Q: What does PET-MAD-S 1.6 (machine-learned potential) give for an aluminum substitutional on zinc (Al_Zn) (site 6 of 8) in ordered ZnS0.375Te0.625 [Pm] (1 of 16 replaced)?
A: The energy of substitution is 0.1 eV.

As measured, Sb2Se1.5Te1.5 (alloy) has an optical gap of 0.09 eV (optical properties).
Q: What does TM give for ordered Sb2Se1.5Te1.5 [Immm]?
A: The calculated band gap is 0.0 eV.

Q: What does HSE06 hybrid DFT give for ordered In0.1Ga0.3Al0.6As0.6Sb0.4 [C2]?
A: The average bond length from Ga to its 4 closest atoms is 2.495 Å and the average bond length from In to its 4 closest atoms is 2.632 Å.

Task: estimate the DFT-LDA result for alpha-Sn [Fd-3m].
Answer: density of states within about 0.4 eV of the Fermi energy 0.105 states/eV per atom

Q: What does PET-MAD-S 1.6 (machine-learned potential) give for rhombohedral CaC6?
A: The cell volume per atom is 11 Å³/atom.

Task: estimate the HSE06 hybrid DFT result for a nitrogen substitutional on carbon (N_C) (site 4 of 4) in GeSi3C3Sn [C2] (1 of 12 replaced).
Answer: calculated largest spacing between adjacent energy levels near the Fermi level 0.578 eV and calculated energy gap between occupied and unoccupied states 0.000 eV

Q: What does PBEsol+DMFT give for the (010) surface of MnRhP [Pnma] (7.2 Å film)?
A: The largest persistent d-electron local moment in the paramagnet is 3.488 μB and the max. d-shell μ_inst is 3.642 μB.

Q: What does HSE06 hybrid DFT give for a (110) thin film of MgTiCuIn (approx. thickness 11 Å, Sn instead of the outermost In)?
A: The calculated band gap is 0.0 eV.

Q: What does GGA-PBEsol give for the Mg2Rh3In (110) surface [P4/mmm] (4.4 Å thick film)?
A: The density of states within about 0.2 eV of the Fermi energy is 1.411 states/eV per atom.

Q: What does r2SCAN meta-GGA give for a neutral tellurium vacancy (V_Te) in a sheet of SnTeS4 (36-atom simulation cell, with respect to the elemental phases)?
A: The energy of formation is 3.0 eV.

Task: estimate the r2SCAN meta-GGA result for Sn7Si9 [Pmm2].
Answer: calculated energy gap between occupied and unoccupied states 0.000 eV

Q: What does HISS give for the Ga2BP3 (010) surface [Cm] (10.9 Å thick film)?
A: The electron affinity is 4.7 eV.